orthorhombic Ba2OI2 [Ibam, No. 72] | r2SCAN+rVV10 | total magnetic moment per atom 0.0 μ_B/atom
orthorhombic NaInSn3Ge2 [P2_12_12, No. 18] | DFT-r2SCAN | total magnetic moment per atom 0.0 μ_B/atom
orthorhombic SrCd2Sb2 [Pnma, No. 62] | DFT-r2SCAN | total magnetic moment per atom 0.0 μ_B/atom
tetragonal HoOCl [P4/nmm, No. 129] | DFT-r2SCAN (remark: 4f moments left out) | total magnetic moment per atom 0.0 μ_B/atom
Pt2Sn2SeS [P21] | DFT-r2SCAN | total magnetic moment per atom 0.0 μ_B/atom
monoclinic MoNF [Pc, No. 7] | DFT-r2SCAN | total magnetic moment per atom 0.0 μ_B/atom
orthorhombic ZnAl2 [Cmcm, No. 63] | optB86b-vdW | total magnetic moment per atom 0.0 μ_B/atom
HgZn2S3 [Fdd2] | DFT-r2SCAN | total magnetic moment per atom 0.0 μ_B/atom